When an In atom (neighbours O at 2.06, 2.06 and 2.17 Å; H at 1.85 and 1.94 Å; nearest metal In at 3.25 Å; 1.75 Å from the defect) at an O vacancy holding two H (charge 0; as two H on metals; the missing O was bonded to 3 In; nearest metals In at 1.8 Å, In at 2.3 Å, In at 2.4 Å, In at 3.1 Å and In at 3.3 Å) in amorphous indium-zinc oxide (5:1 In:Zn) is calculated with LAK on r²SCAN geometries (remark: such values missed their lab check, which had only other elements; a learned potential made the glass), the ¹¹⁵In quadrupolar coupling constant C_Q is 179 MHz and the EFG asymmetry parameter η is 0.60.

When an In atom (bonded to 7 O; 3.89 Å from the defect) at interstitial H (charge -1; as H on metal; nearest metals Ga at 1.6 Å, Ga at 2.9 Å, In at 2.9 Å, In at 3.0 Å and Ga at 3.2 Å) in amorphous In-Ga oxide (In:Ga = 3:1) is calculated with HSE06 on r²SCAN geometries (remark: such values missed their lab check, which had only other elements; a learned potential made the glass; usually not the lowest form at this charge), the ¹¹⁵In quadrupolar coupling constant C_Q is -189 MHz.

When an In atom (neighbours O at 2.05, 2.06, 2.15, 2.18 and 2.28 Å; nearest metal Ga at 2.86 Å; 2.43 Å from the defect) at an O vacancy (charge +2; the missing O was bonded to 4 In; nearest metals In at 2.3 Å, In at 2.4 Å, In at 2.6 Å, In at 2.7 Å and Ga at 3.3 Å) in In-Ga-Zn oxide (amorphous, 3:2:1 metal atomic ratio) is calculated with r2SCAN (remark: such values missed their lab check, which had only other elements; a learned potential made the glass; the structure isn't a minimum in HSE06), the ¹¹⁵In quadrupolar coupling constant C_Q is 264 MHz and the EFG asymmetry parameter η is 0.74.

When an In atom (bonded to 6 O; to 5 O without the defect; 2.82 Å from the defect) at interstitial H (charge -1; as a hydroxyl; nearest metals Ga at 2.4 Å, Zn at 2.4 Å, Ga at 2.5 Å, Ga at 2.5 Å and In at 2.8 Å) in In-Ga-Zn oxide (amorphous, 1:4:1 metal atomic ratio) is calculated with HSE06 on r²SCAN geometries (remark: such values missed their lab check, which had only other elements; a learned potential made the glass; metals trap two of the electrons, and in HSE06 such forms are almost never as stable as charge +1), the ¹¹⁵In quadrupolar coupling constant C_Q is -140 MHz.

When an In atom (bonded to 5 O; to 6 O without the defect; 3.60 Å from the defect) at interstitial H (charge +1; as a hydroxyl; nearest metals Ga at 2.4 Å, Zn at 2.5 Å, Ga at 3.2 Å, Ga at 3.3 Å and In at 3.4 Å) in amorphous phase of InGaZnO4 (270 K/ps quench) is calculated with HSE06 on r²SCAN geometries (remark: such values missed their lab check, which had only other elements; a learned potential made the glass; the sign means little, as η is near 1), the ¹¹⁵In quadrupolar coupling constant C_Q is -183 MHz.

When an In atom (bonded to 5 O at 2.04 to 2.31 Å) in amorphous indium-gallium oxide (2:1 In:Ga) (pristine, quenched model 3) is calculated with r²SCAN with semicore states (remark: such values missed their lab check, which had only other elements; a learned potential made the glass), the ¹¹⁵In quadrupolar coupling constant C_Q is 191 MHz.

When an In atom (bonded to 6 O; 2.61 Å from the defect) at interstitial H (charge -1; as a hydroxyl; nearest metals Ga at 2.4 Å, Ga at 2.5 Å, In at 2.6 Å, In at 2.7 Å and Zn at 3.2 Å) in In-Ga-Zn oxide (amorphous, 3:1:2 metal atomic ratio) is calculated with r2SCAN (remark: such values missed their lab check, which had only other elements; a learned potential made the glass; it may ionize in a larger cell; metals trap two of the electrons, and in HSE06 such forms are almost never as stable as charge +1), the ¹¹⁵In quadrupolar coupling constant C_Q is -221 MHz and the EFG asymmetry parameter η is 0.72.

We ran r2SCAN on an In atom (bonded to 5 O; to 6 O without the defect; 3.42 Å from the defect) at interstitial H (charge -1; as a hydroxyl; nearest metals In at 2.5 Å, In at 2.7 Å, In at 2.8 Å, In at 2.9 Å and In at 2.9 Å) in amorphous In2O3 (remark: such values missed their lab check, which had only other elements; a learned potential made the glass; it may ionize in a larger cell; metals trap two of the electrons, and in HSE06 such forms are almost never as stable as charge +1; includes a lasting rearrangement of the glass; the sign means little, as η is near 1) and found that its ¹¹⁵In quadrupolar coupling constant C_Q is -182 MHz and its EFG asymmetry parameter η is 0.96.

We ran r2SCAN on an In atom (bonded to 5 O; 3.71 Å from the defect) at an O vacancy holding one H (charge +1; as H on metal; the missing O was bonded to 4 In; nearest metals In at 1.9 Å, In at 2.1 Å, In at 2.4 Å, In at 2.6 Å and In at 3.3 Å) in amorphous indium-zinc oxide (2:1 In:Zn) (remark: such values missed their lab check, which had only other elements; a learned potential made the glass) and found that its ¹¹⁵In quadrupolar coupling constant C_Q is -177 MHz and its EFG asymmetry parameter η is 0.41.

We ran HSE06 on r²SCAN geometries on an In atom (bonded to 5 O; to 7 O without the defect; 3.70 Å from the defect) at an O vacancy (charge +2; the missing O was bonded to 1 In, 2 Ga and 1 Zn; nearest metals In at 2.0 Å, Ga at 2.0 Å, Zn at 2.2 Å, Ga at 2.4 Å and Ga at 3.4 Å) in In-Ga-Zn oxide (amorphous, 2:3:1 metal atomic ratio) (remark: such values missed their lab check, which had only other elements; a learned potential made the glass; includes a lasting rearrangement of the glass) and found that its ¹¹⁵In quadrupolar coupling constant C_Q is -169 MHz.

We ran LAK on r²SCAN geometries on an In atom (bonded to 6 O at 2.06 to 2.31 Å) in In-Ga-Zn oxide (amorphous, 3:1:1 metal atomic ratio) (pristine, quenched model 7) (remark: such values missed their lab check, which had only other elements; a learned potential made the glass) and found that its ¹¹⁵In quadrupolar coupling constant C_Q is -139 MHz.

We ran r²SCAN with semicore states on an In atom (bonded to 6 O at 2.06 to 2.39 Å) in In-Ga-Zn oxide (amorphous, 4:1:1 metal atomic ratio) (pristine, quenched model 7) (remark: such values missed their lab check, which had only other elements; a learned potential made the glass; the sign means little, as η is near 1) and found that its ¹¹⁵In quadrupolar coupling constant C_Q is 153 MHz.

When an In atom (bonded to 5 O; 3.58 Å from the defect) at an O vacancy holding one H (charge +1; as H on metal; the missing O was bonded to 2 In and 2 Ga; nearest metals Ga at 1.9 Å, In at 2.1 Å, In at 2.3 Å, Ga at 2.5 Å and Ga at 3.7 Å) in amorphous indium-gallium oxide (1:2 In:Ga) is calculated with HSE06 on r²SCAN geometries (remark: such values missed their lab check, which had only other elements; a learned potential made the glass; the structure isn't a minimum in HSE06), the ¹¹⁵In quadrupolar coupling constant C_Q is 211 MHz.

When an In atom (bonded to 5 O and 1 H; to 5 O without the defect; 2.42 Å from the defect) at an O vacancy with one H 2.4 Å away (charge -1; as H on metal; the missing O was bonded to 1 In and 2 Zn; the metals nearest to the vacant site are Zn at 1.5 Å, Zn at 1.6 Å, In at 2.4 Å, Zn at 2.8 Å and Zn at 2.9 Å) in In-Ga-Zn oxide (amorphous, 5:1:6 metal atomic ratio) is calculated with HSE06 on r²SCAN geometries (remark: such values missed their lab check, which had only other elements; a learned potential made the glass; it may ionize in a larger cell; metals trap two of the electrons, and in HSE06 such forms are almost never as stable as charge +1), the ¹¹⁵In quadrupolar coupling constant C_Q is -170 MHz.

We ran r²SCAN with semicore states on an In atom (bonded to 4 O at 2.02 to 2.06 Å) in In-Ga-Zn oxide (amorphous, 1:2:1 metal atomic ratio) (pristine, quenched model 6) (remark: such values missed their lab check, which had only other elements; a learned potential made the glass) and found that its ¹¹⁵In quadrupolar coupling constant C_Q is -196 MHz.

We ran r²SCAN with semicore states on an In atom (bonded to 6 O at 2.03 to 2.60 Å) in amorphous indium-gallium oxide (1:1 In:Ga) (pristine, quenched model 5) (remark: such values missed their lab check, which had only other elements; a learned potential made the glass) and found that its ¹¹⁵In quadrupolar coupling constant C_Q is 287 MHz.

We ran LAK on r²SCAN geometries on an In atom (bonded to 5 O at 2.10 to 2.25 Å) in amorphous In-Zn oxide (In:Zn = 1:2) (defect-free, quenched sample 4) (remark: such values missed their lab check, which had only other elements; a learned potential made the glass) and found that its ¹¹⁵In quadrupolar coupling constant C_Q is 98 MHz.

When an In atom (bonded to 5 O; 3.68 Å from the defect) at an O vacancy holding one H (charge -1; as H on metal; the missing O was bonded to 1 Ga and 2 Zn; nearest metals Ga at 1.6 Å, Zn at 1.7 Å, Zn at 2.3 Å, Zn at 3.1 Å and Zn at 3.2 Å) in amorphous In-Ga-Zn oxide (In:Ga:Zn = 1:1:4) is calculated with LAK on r²SCAN geometries (remark: such values missed their lab check, which had only other elements; a learned potential made the glass; metals trap two of the electrons, and in HSE06 such forms are almost never as stable as charge +1), the ¹¹⁵In quadrupolar coupling constant C_Q is -267 MHz.

We ran LAK on r²SCAN geometries on an In atom (bonded to 5 O at 2.05 to 2.24 Å) in amorphous In-Ga-Zn oxide (In:Ga:Zn = 10:1:1) (defect-free, quenched sample 7) (remark: such values missed their lab check, which had only other elements; a learned potential made the glass) and found that its ¹¹⁵In quadrupolar coupling constant C_Q is -139 MHz.

We ran HSE06 on r²SCAN geometries on an In atom (bonded to 6 O; 3.65 Å from the defect) at an O vacancy holding two H (charge +2; as one H on metal and a hydroxyl; the missing O was bonded to 2 In and 2 Zn; nearest metals Zn at 1.9 Å, In at 2.1 Å, Zn at 2.6 Å, In at 3.0 Å and In at 3.6 Å) in amorphous indium-zinc oxide (1:1 In:Zn) (remark: such values missed their lab check, which had only other elements; a learned potential made the glass; the sign means little, as η is near 1) and found that its ¹¹⁵In quadrupolar coupling constant C_Q is 140 MHz.

When an In atom (bonded to 5 O; 3.42 Å from the defect) at an O vacancy holding one H (charge +1; as H on metal; the missing O was bonded to 1 Ga and 3 Zn; nearest metals Zn at 2.0 Å, Zn at 2.2 Å, Ga at 2.3 Å, Zn at 2.7 Å and Zn at 3.3 Å) in In-Ga-Zn oxide (amorphous, 2:1:2 metal atomic ratio) is calculated with LAK on r²SCAN geometries (remark: such values missed their lab check, which had only other elements; a learned potential made the glass), the ¹¹⁵In quadrupolar coupling constant C_Q is 157 MHz.

When an In atom (bonded to 5 O; 3.52 Å from the defect) at interstitial H (charge -1; as a hydroxyl; nearest metals Zn at 2.4 Å, Zn at 2.5 Å, In at 2.7 Å, In at 3.0 Å and Zn at 3.1 Å) in In-Ga-Zn oxide (amorphous, 5:1:3 metal atomic ratio) is calculated with HSE06 on r²SCAN geometries (remark: such values missed their lab check, which had only other elements; a learned potential made the glass; it may ionize in a larger cell; metals trap two of the electrons, and in HSE06 such forms are almost never as stable as charge +1; the sign means little, as η is near 1), the ¹¹⁵In quadrupolar coupling constant C_Q is -149 MHz.

When an In atom (bonded to 6 O at 2.07 to 2.36 Å) in amorphous indium-gallium oxide (1:5 In:Ga) (pristine, quenched model 3) is calculated with LAK on r²SCAN geometries (remark: such values missed their lab check, which had only other elements; a learned potential made the glass; the sign means little, as η is near 1), the ¹¹⁵In quadrupolar coupling constant C_Q is -173 MHz.

When an In atom (bonded to 5 O; 2.94 Å from the defect) at an O vacancy holding one H (charge -1; as H on metal; the missing O was bonded to 1 In and 3 Zn; nearest metals In at 1.5 Å, Zn at 1.8 Å, Zn at 1.9 Å, Zn at 2.2 Å and In at 3.3 Å) in amorphous indium-zinc oxide (1:3 In:Zn) is calculated with LAK on r²SCAN geometries (remark: such values missed their lab check, which had only other elements; a learned potential made the glass; it may ionize in a larger cell; metals trap two of the electrons, and in HSE06 such forms are almost never as stable as charge +1), the ¹¹⁵In quadrupolar coupling constant C_Q is -217 MHz.

We ran HSE06 on r²SCAN geometries on an In atom (bonded to 6 O; 3.84 Å from the defect) at an O vacancy with one H 2.6 Å away (charge -1; as H on metal; the missing O was bonded to 3 In; the metals nearest to the vacant site are In at 1.7 Å, In at 1.8 Å, In at 2.3 Å, In at 3.1 Å and Ga at 3.4 Å) in In-Ga-Zn oxide (amorphous, 2:1:1 metal atomic ratio) (remark: such values missed their lab check, which had only other elements; a learned potential made the glass; it may ionize in a larger cell; metals trap two of the electrons, and in HSE06 such forms are almost never as stable as charge +1) and found that its ¹¹⁵In quadrupolar coupling constant C_Q is 125 MHz.

We ran HSE06 on r²SCAN geometries on an In atom (bonded to 6 O; to 5 O without the defect; 3.43 Å from the defect) at an O vacancy (charge +2; the missing O was bonded to 4 In; nearest metals In at 2.3 Å, In at 2.4 Å, In at 2.4 Å, Zn at 2.8 Å and In at 3.3 Å) in In-Ga-Zn oxide (amorphous, 1:1:2 metal atomic ratio) (remark: such values missed their lab check, which had only other elements; a learned potential made the glass; includes a lasting rearrangement of the glass; the sign means little, as η is near 1) and found that its ¹¹⁵In quadrupolar coupling constant C_Q is 271 MHz.

We ran LAK on r²SCAN geometries on an In atom (bonded to 5 O; to 6 O without the defect; 2.46 Å from the defect) at an O vacancy holding one H (charge +1; as H on metal; the missing O was bonded to 3 In and 1 Zn; nearest metals In at 2.2 Å, In at 2.5 Å, Zn at 2.5 Å, In at 2.5 Å and In at 3.0 Å) in In-Ga-Zn oxide (amorphous, 1:3:6 metal atomic ratio) (remark: such values missed their lab check, which had only other elements; a learned potential made the glass) and found that its ¹¹⁵In quadrupolar coupling constant C_Q is -209 MHz.

When an In atom (bonded to 6 O; 3.80 Å from the defect) at an O vacancy (charge +2; the missing O was bonded to 1 In, 2 Ga and 1 Zn; nearest metals In at 2.1 Å, Zn at 2.3 Å, Ga at 2.4 Å, Ga at 2.4 Å and In at 2.8 Å) in In-Ga-Zn oxide (amorphous, 1:3:2 metal atomic ratio) is calculated with HSE06 on r²SCAN geometries (remark: such values missed their lab check, which had only other elements; a learned potential made the glass), the ¹¹⁵In quadrupolar coupling constant C_Q is 52 MHz.